DFT results

Si substituting for Co at the Σ5 (310)[001] symmetric tilt grain boundary in fluorite CoSi2 (1.12 solutes per nm² of boundary) was studied in DFT-PBEsol (remark: not checked against measurements; a lower structure may exist), where its segregation energy from the same sort of site in bulk CoSi2 (negative if bound) (most stable site) equals -1.22 eV.